{"compound": "Ti10VSb5", "space_group": "C2, no. 5", "system": "neutral antimony vacancy (next to 10 Ti), 32-site supercell", "method": "DFT-r2SCAN", "density of states within about 0.4 eV of the Fermi level [states/eV per atom]": 0.955}
{"compound": "BaPdP", "space_group": "P213, no. 198", "method": "AM05", "density of states within about 0.4 eV of the Fermi level [states/eV per atom]": 0.433}
{"compound": "Au2AgCuIn2", "space_group": "P-4m2, no. 115", "system": "neutral interstitial copper, 24-site supercell", "method": "DFT-PBEsol", "density of states within about 0.4 eV of the Fermi level [states/eV per atom]": 0.342}
{"compound": "CoNbGe2", "space_group": "P4/nmm, no. 129", "system": "neutral germanium antisite on the cobalt site, 32-site supercell", "method": "DFT-PBEsol", "density of states within about 0.4 eV of the Fermi level [states/eV per atom]": 0.626, "spin polarisation near the Fermi level [%]": -0.10, "net spin moment of the cell [μB]": 0.246, "largest spin moment on one atom [μB]": 0.297}
{"compound": "Sc4STe5", "space_group": "P-1", "method": "WC", "density of states within about 0.4 eV of the Fermi level [states/eV per atom]": 0.270}
{"compound": "ordered Ga0.25Al0.75P0.25Sb0.75", "space_group": "R3m, no. 160", "system": "neutral phosphorus antisite on the aluminum site (site 2 of 3), 32-site supercell", "method": "HSEsol", "density of states within about 0.4 eV of the Fermi level [states/eV per atom]": 0.079}
{"compound": "Mn5O8", "space_group": "R-3m, no. 166", "system": "neutral manganese vacancy (site 2 of 3), 26-site supercell", "method": "DFT-r2SCAN", "density of states within about 0.4 eV of the Fermi level [states/eV per atom]": 0.284, "spin polarisation near the Fermi level [%]": 29.83, "net spin moment of the cell [μB]": 30.32, "largest spin moment on one atom [μB]": 4.070}
{"compound": "Hf3RhCo2", "space_group": "P4/mmm", "system": "neutral Co vacancy, 24-atom cell", "method": "DFT-r2SCAN", "density of states within about 0.4 eV of the Fermi level [states/eV per atom]": 0.590, "spin polarisation near the Fermi level [%]": 40.92, "net spin moment of the cell [μB]": 7.241, "largest spin moment on one atom [μB]": 1.533}
{"compound": "TiNi2Si2", "space_group": "I4/mmm", "method": "TPSS", "density of states within about 0.4 eV of the Fermi level [states/eV per atom]": 0.670}
{"compound": "Ca3Pt2Rh2Ge4", "space_group": "Immm, no. 71", "system": "neutral rhodium antisite on the germanium site (3-fold site), 33-site supercell", "method": "DFT-r2SCAN", "density of states within about 0.4 eV of the Fermi level [states/eV per atom]": 0.398}
{"compound": "Y2CoNiB2N2", "space_group": "P-4m2, no. 115", "system": "substitutional manganese on the cobalt site, 1/4 substitution", "method": "r²SCAN+rVV10", "density of states within about 0.4 eV of the Fermi level [states/eV per atom]": 0.259}
{"compound": "C40 NbSi2", "space_group": "P6422", "method": "DFT-PBEsol", "density of states within about 0.4 eV of the Fermi level [states/eV per atom]": 0.329}
{"compound": "ThSi2-type YSi2", "space_group": "I41/amd", "system": "Ag substituting for Si, 1 in 20", "method": "rev-vdW-DF2", "density of states within about 0.4 eV of the Fermi level [states/eV per atom]": 0.408}
{"compound": "TaNbZn6", "space_group": "Pmm2", "method": "r²SCAN+D3(BJ)-ATM+SOC", "density of states within about 0.4 eV of the Fermi level [states/eV per atom]": 0.512}
{"compound": "SrCaPdGa", "space_group": "C2, no. 5", "system": "substitutional germanium on the gallium site, 1/7 substitution", "method": "DFT-HSE06", "density of states within about 0.4 eV of the Fermi level [states/eV per atom]": 0.485}
{"compound": "palladium", "method": "SCAN+rVV10", "density of states within about 0.4 eV of the Fermi level [states/eV per atom]": 1.745}
{"compound": "Ba2ZrCrO6", "space_group": "Fm-3m, no. 225", "system": "substitutional niobium on the chromium site, 1/4 substitution", "method": "DFT-r2SCAN", "density of states within about 0.4 eV of the Fermi level [states/eV per atom]": 0.231, "spin polarisation near the Fermi level [%]": 99.95, "net spin moment of the cell [μB]": 7, "largest spin moment on one atom [μB]": 2.114}
{"compound": "ZrRu3C", "space_group": "Pm-3m, no. 221", "system": "substitutional titanium on the zirconium site, 1/8 substitution", "method": "r²SCAN+D3(BJ)", "density of states within about 0.4 eV of the Fermi level [states/eV per atom]": 0.306}
{"compound": "Y2AuZn3Ga4", "space_group": "P-4m2, no. 115", "system": "neutral gallium vacancy (site 3 of 3), 30-site supercell", "method": "DFT-HSE06", "density of states within about 0.4 eV of the Fermi level [states/eV per atom]": 0.304}
{"compound": "MgCdIr2Rh2Al2", "space_group": "P-4m2", "method": "DFT-PBEsol", "remark": "doubtful", "density of states within about 0.4 eV of the Fermi level [states/eV per atom]": 0.367}
{"compound": "Ge8SiC", "space_group": "Imm2", "system": "neutral Ge vacancy (site 7 of 8), 50-atom cell", "method": "DFT-PBEsol", "density of states within about 0.4 eV of the Fermi level [states/eV per atom]": 0.142}
{"compound": "TiVO4", "space_group": "P212121", "method": "DFT-PBEsol", "density of states within about 0.4 eV of the Fermi level [states/eV per atom]": 0.318, "spin polarisation near the Fermi level [%]": 79.95, "largest spin moment on one atom [μB]": 0.803, "energy of mixing from TiO2 and VO2 in the Pbca structure [meV/atom]": 14.31}
{"compound": "TaCuAl6", "space_group": "P4/mmm", "system": "neutral Cu vacancy, 32-atom cell", "method": "HSE12s", "density of states within about 0.4 eV of the Fermi level [states/eV per atom]": 0.432}
{"compound": "La2RuNi3Si4", "space_group": "P-4m2, no. 115", "system": "substitutional copper on the nickel site (4-fold site), with 8.33% copper", "method": "vdW-DF3-opt1", "density of states within about 0.4 eV of the Fermi level [states/eV per atom]": 0.525}
{"compound": "MoSi2-type Au2Al", "space_group": "I4/mmm, no. 139", "method": "WC", "density of states within about 0.4 eV of the Fermi level [states/eV per atom]": 0.235}
{"compound": "AgCu2AlS4", "space_group": "I-42m", "system": "Ni substituting for Al, 1 in 4", "method": "SOGGA11", "density of states within about 0.4 eV of the Fermi level [states/eV per atom]": 0.682}
{"compound": "4H(a)-tantalum diselenide", "system": "substitutional chlorine on the selenium site (site 1 of 4), 1/24 substitution", "method": "HSEsol", "density of states within about 0.4 eV of the Fermi level [states/eV per atom]": 0.537}
{"compound": "BaMgAg2In2", "space_group": "C2/m, no. 12", "system": "substitutional strontium on the barium site, 1/4 substitution", "method": "SOGGA", "density of states within about 0.4 eV of the Fermi level [states/eV per atom]": 0.495}
{"compound": "Zr4GaC2P", "space_group": "P-6m2, no. 187", "method": "DFT-r2SCAN", "density of states within about 0.4 eV of the Fermi level [states/eV per atom]": 0.361}
{"compound": "Mg4Ga2N", "space_group": "I41/amd", "method": "DFT (LDA)", "density of states within about 0.4 eV of the Fermi level [states/eV per atom]": 0.156}
{"compound": "Ti7Fe4Co2", "space_group": "C2/m, no. 12", "method": "DFT-PBEsol", "density of states within about 0.4 eV of the Fermi level [states/eV per atom]": 1.222, "spin polarisation near the Fermi level [%]": -12.73, "largest spin moment on one atom [μB]": 1.077, "energy of mixing from Ti7Co6 and Ti7Fe6 in the R-3m structure [meV/atom]": 15.24}
{"compound": "MgZrGa6", "space_group": "P4/mmm, no. 123", "system": "substitutional mercury on the gallium site (site 2 of 2), 1/24 substitution", "method": "BEEF-vdW", "density of states within about 0.4 eV of the Fermi level [states/eV per atom]": 0.383}